Formula & System & Theory & Remark & Result \\
\hline
the gas-phase oxidative addition Ru(tmm)(CO)2 + CH3CH2I → Ru(C2H5)(tmm)I(CO)2 & tmm: trimethylenemethane & ωB97M-V//ωB97X-D3(BJ) & this method missed its lab check on transition metals' reaction enthalpies; a species has a lower, rearranged form & reaction enthalpy at 298 K -39.7 kJ/mol; Gibbs energy of reaction at 100 °C and 1 bar 30.2 kJ/mol; Gibbs energy of reaction at 200 °C and 1 bar 49.5 kJ/mol; Gibbs energy of reaction at 300 °C and 1 bar 68.5 kJ/mol; Gibbs energy of reaction at 400 °C and 1 bar 87.5 kJ/mol \\
Zn(CH$_{3}$)$_{2}$ + N$_{2}$H$_{4}$ → Zn(NH$_{2}$NH)(CH$_{3}$) + CH$_{4}$ (gas-phase protonolysis) & - & PBE0-D3(BJ)//ωB97X-D3(BJ) & - & reaction enthalpy at 298 K -30.1 kJ/mol \\
gas-phase reaction WF4 → WF3 + F & - & PBE0-D3(BJ) & - & reaction enthalpy at 298 K 491.3 kJ/mol; reaction entropy at 298 K and 1 bar 146 J/(mol K) \\
gas-phase reaction of TiF4 with (CH3)2NNH2 to form Ti(CH3N(CH3)NH)F3 by proton transfer and HF elimination & - & ωB97M-V//ωB97X-D3(BJ) & this method missed its lab check on transition metals' reaction enthalpies & reaction enthalpy at 298 K 35.6 kJ/mol; Gibbs energy of reaction at 100 °C and 1 bar 41.9 kJ/mol; Gibbs energy of reaction at 200 °C and 1 bar 43.6 kJ/mol; Gibbs energy of reaction at 300 °C and 1 bar 45.1 kJ/mol; Gibbs energy of reaction at 400 °C and 1 bar 46.4 kJ/mol \\
the gas-phase abstraction SiHCl3 + SiCl3 → SiHCl2 + SiCl4 & - & CCSD(T)//ωB97X-D3(BJ) & - & reaction enthalpy at 298 K 4.7 kJ/mol \\
gas-phase reaction Mg(NMe2)2 + NH3 → Mg(NH2)(NMe2) + HNMe2 & - & ωB97M(2)//PBE0-D3(BJ) & not checked against measurements & reaction enthalpy at 298 K -11.3 kJ/mol \\
gas-phase oxygen atom transfer reaction OsO$_{4}$ + CO → OsO$_{3}$ + CO$_{2}$ & - & CCSD(T)//ωB97X-D3(BJ) & the same calculation in ωB97M-V missed its lab check on transition metals' reaction enthalpies & reaction enthalpy at 298 K -93.5 kJ/mol \\
gas-phase reaction BaEt2 → BaHEt + C2H4 & - & PBE0-D3(BJ) & not checked against measurements & reaction enthalpy at 298 K 111.2 kJ/mol; reaction entropy at 298 K and 1 bar 152 J/(mol K) \\